Simulation summary

[DFT (PBEsol)] LaAgCdP2 (P3m1): Debye temperature (elastic) = 292.8 K
[SevenNet-l3i5 (machine-learned potential)] Cs2SeSO5 (P1): Debye temperature (elastic) = 134.1 K